DFT results

[PBE0] C16H10ZnN4O2 in P-1: calculated smallest valence-to-conduction band gap at the same k-point = 4.227 eV
[HSE06] LiLuS2 in R-3m: calculated smallest valence-to-conduction band gap at the same k-point = 4.235 eV, harmonic mean of the directional hole effective masses = 0.823 m_0